DFT results

- TaRhRuCu (F-43m, no. 216): AM05 ΔE<sub>f</sub> -0.23 eV per atom